When Hf2Se3Te3Ti in #156 (under uniaxial strain of +4.5% in the [11-20] direction) is calculated with rVV10 (remark: without LO-TO splitting), the highest Γ-point phonon frequency is 235 cm-1. We ran MACE-MPA-0 (machine-learned potential) on AgPdTi4 in #65 (remark: without LO-TO splitting) and found that its highest Γ-point phonon frequency is 292 cm-1.